First-principles data

Task: estimate the r²SCAN result for aluminum nitride (AlN) (space group P63mc, No. 186) (wurtzite structure, in shear on (11-20) along [0001], other stresses relaxed).
Answer: distance between the Al-N neighbours that the load stretches most (at 0% shear strain) 1.887 Å, distance between the Al-N neighbours that the load stretches most (at 1.4% shear strain) 1.890 Å, distance between the Al-N neighbours that the load stretches most (at 3.5% shear strain) 1.895 Å, distance between the Al-N neighbours that the load stretches most (at 7% shear strain) 1.904 Å, distance between the Al-N neighbours that the load stretches most (at 10.5% shear strain) 1.916 Å and distance between the Al-N neighbours that the load stretches most (at 14% shear strain) 1.929 Å